First-principles data

compound & space group & method & intrinsic resistivity at 300 K [μΩ-cm] \\
\hline
RbAlSn & P4/nmm, tetragonal & r2SCAN meta-GGA & 64.7 \\
ScCoAl$_5$ & P4/mmm, tetragonal & DFT (PBEsol) & 10.9 \\
LaNiGe2Si & I4mm & r2SCAN meta-GGA & 13.5 \\
BaPtP & P$\bar{6}$m2, hexagonal & DFT (PBEsol) & 47.0 \\